1. AlZnSr$_2$(0001) slab [#160]: DFT (r2SCAN) surface energy 0.26 J/m2
2. MnSb$_3$C$_8$N$_8$H$_{20}$F$_{24}$ [#1]: r2SCAN+rVV10 largest atomic moment 1.71 μB, magnetisation 0.00 T, lead of parallel spins over the best other order -6 meV per magnetic atom
3. NiAs-type TiAs(10$\bar{1}$2) slab: DFT (r2SCAN) work function 4.08 eV
4. Mo$_4$Nb$_3$Ti$_2$(11$\bar{2}$1) slab [#164]: DFT (r2SCAN) work function 4.05 eV